First-principles data

rev-vdW-DF2 gives the formation of Al(N(CH3)2)3Cl* and Rh(CO)2* from Al(N(CH3)2)3* and RhCl(CO)2* on the Al/Rh termination of RhAl(110) a Rh-Cl bond length in the transition state (breaking bond) of 2.67 angstrom, an Al-Cl separation at the saddle point for the nascent bond of 2.73 angstrom, a modulus of the imaginary harmonic frequency of the transition structure on a rigid slab of 100 cm^-1, a net Bader charge on the adsorbate in the activated complex of -1.44 e and an E_ZPE(TS) − E_ZPE(IS) of 0.03 eV.